According to ωB97X-D3(BJ), gaseous PBr2⁺ (singlet, cation of: phosphorus dibromide) has a Hirshfeld charge of the phosphorus atom of 0.48 e and a per-atom Br Hirshfeld charge of 0.26 e. At the rev-vdW-DF2//r2SCAN+rVV10 level, AsH3 adsorbed on a free monolayer of h-BN (coverage 0.74 per nm², intact) (remark: not checked against measurements) shows an adsorption energy, defined as E(adsorbate/surface) − E(surface) − E(free adsorbate) of -0.19 eV. According to r²SCAN, a free-standing 0.41 nm thick (100) film of Ag (Fm-3m) (2 atomic layers) has a density of states at the Fermi level of 0.309 states/(eV atom). At the LC-ωPBE-D3(BJ)/SMD//B3LYP-D4 with no outer waters level, the aqueous conversion of [Sc(H2O)7]³⁺ (capped octahedral, singlet) to [Sc(H2O)8]³⁺ (square antiprismatic, singlet) (balanced by liquid water) (remark: not checked against measurements) shows a standard-state Gibbs free energy change (25 °C) of 13.4 kJ mol⁻¹. At the BEEF-vdW on rev-vdW-DF2 geometries level, an ordered monolayer of the thiol C12H10S (R-SH → RS* + H*, R = biphenyl-4-yl, H* on a surface anion) on pristine (111) face of Cu2O (3.23 molecules per nm², 1 per cell) (remark: not checked against measurements; a non-stoichiometric surface may be more stable; includes a rearrangement of the surface) shows a monolayer formation energy per molecule from the uncoated substrate and the vapor (negative values favorable) of -2.05 eV. According to r²SCAN, P_N at an a-type edge threading dislocation in GaN (P63mc, No. 186) (Burgers vector 1/3⟨11-20⟩, line along [0001], glide plane (1-100), core structure: 5/7 ring, one defect per 10.4 Å of line) has a shortest interatomic distance to P at the core in charge state +1 of 1.73 Å, a Loewdin partial charge of the phosphorus atom at the dislocation core, for overall defect charge +1 of 0.35 e, a Hirshfeld μ(P), core site, charge state +1 of 0.16 μB, a distance of the lowest-energy site from the dislocation core centre, charge state +1 of 0.5 Å and a percentage excess in Voronoi volume, in the pristine core, at its preferred site in charge state +1 of -3.5 %. At the r2SCAN+rVV10 level, t-PbTiO3(001) (space group P4mm) between Rh-terminated RhAl(001) electrodes in short circuit (17 cation planes thick, ending in TiO2, CsCl-type RhAl strained to fit the film, abrupt single-domain model, at the interface that the polarization points toward) (remark: not checked against measurements; the electrode is strained by up to 7.8%) shows a film–electrode spacing, measured from the outermost cations to the first electrode plane of 1.91 Å, a rumpling of the electrode's first atomic plane of 0.00 Å, a Q_Bader/A of the electrode's nearer half of -0.69 e/nm², a Bader atomic charge averaged over the film's outermost O atoms of -1.20 e and a maximum protrusion of film oxygen beyond the film's outermost cations of -0.25 Å. According to r²SCAN, SiC (polytype 3C, space group F-43m, dopant Sb, C-site dopant occupancy 6.25%, concentration 3.0×10²¹ cm⁻³) (periodic array of neutral dopants, at the undoped r2SCAN lattice, no spin-orbit coupling) (remark: not checked against measurements; the Fermi level is uncertain) has a Fermi energy EF above the conduction-band minimum (CBM) of 0.687 eV. According to r2SCAN+rVV10//rev-vdW-DF2, the reaction CH3CH2CH2* → CH3CHCH2* + H* on Si-terminated tetragonal WSi2(112) (remark: the same calculation in rev-vdW-DF2 missed its lab check; the barrier may be too low, as DFT didn't follow the whole path) has an activation energy from the adsorbed reactant of 1.85 eV. According to HSE06 on r2SCAN geometries, a Ga atom (bonded to 4 O; 2.12 Å from the defect) at an O vacancy holding two H (charge +2; as one H on metal and a hydroxyl; the missing O was bonded to 2 Ga and 1 Zn; nearest metals Ga at 1.7 Å, Ga at 2.1 Å, Zn at 2.2 Å, Zn at 3.3 Å and Zn at 3.5 Å) in amorphous GaZnO_x (Ga/Zn = 1/1) (remark: such values missed their lab check; a learned potential made the glass) has a gallium-71 quadrupolar coupling C_Q of 25.0 MHz. At the r2SCAN+rVV10 level, a surface Mo atom (bonded to O, H and 10 Mo; 1.2 Å below the adsorbate-free surface's top heavy atom) beside the adsorbed product of the step MeOH → OMe* + H* (MeOH dissociates at a bond to H) on (110) surface of molybdenum with a 2×1 superstructure of oxygen in threefold hollows at half-monolayer coverage (coverage 0.89 per nm²) (remark: the product may have lower forms) shows a Mo-O bond distance of 2.03 Å, a Mo-H bond distance of 2.05 Å, a shortest Mo–Mo bond length of 2.61 Å and a d_max(Mo–Mo) of 3.18 Å. According to r2SCAN on r2SCAN+rVV10 geometries, one Ar atom in OSG network (SiCOH) of composition Si27C18O45H54 with 1.5 silicon atoms per CH3 group (at one cell's lowest site, centred 3.14 Å from the nearest atom of the undisturbed glass, closest contact Ar to H 3.19 Å) (remark: not checked against measurements; the glass is a bond-switching model) has an incorporation energy E_inc (free-gas reference, negative means bound) of -0.06 eV. At the r²SCAN level, one helium atom captured by a single vacancy in Ir (Fm-3m, No. 225) (vacancies in equilibrium, under 1 bar of He, if no compound forms) (remark: not checked against measurements) shows a log₁₀ solubility of He (He/host atomic ratio) at 100 °C of -50.1, a log₁₀ solubility of He (He/host atomic ratio) at 400 °C of -30.6 and a log₁₀ solubility of He (He/host atomic ratio) at 800 °C of -21.5. According to r2SCAN+rVV10, In-doped wurtzite Al0.83Sc0.17N with In on 2.08% of cation sites (stress-free, one quasi-random Al39Sc8InN48 cell) has an effective number of nearest neighbors of N of 3.9 and a mean bond length at N sites of 1.919 Å. According to r2SCAN+rVV10, the band of the antisymmetric Hf-Cl stretch of Cl bonded to Hf (2 modes per cell) at the reacting site after the step Si-H* + HfCl4 → Si-HfCl3* + HCl on H-passivated Si(110) surface with one H bonded to each top-layer Si (1.3 nm² cell) (remark: not checked against measurements; this method's intensities are noisy on Si and Ge, and weak ones by twofold or more; the product may have lower forms) has an integrated IR absorption intensity per cell, polarised along the surface normal of 1.9 km/mol. At the r2SCAN-D4/SMD//B3LYP-D4 level, the hydrolytic cleavage by liquid water of the Si–N bond in Si(OSiH3)3-NHSiH3 (a molecular model of SiO_xN_y) (3 further explicit waters, in pure water, associative path) (remark: this method missed its lab check; the change with temperature is unreliable; ωB97M-V's Si-N barriers are far below those from measured etch rates) shows a per-bond log10 TST rate (rate in s⁻¹) in water alone at T = 80 °C of 0.9 and a per-bond log10 TST rate (rate in s⁻¹) in water alone at T = 160 °C of 1.2.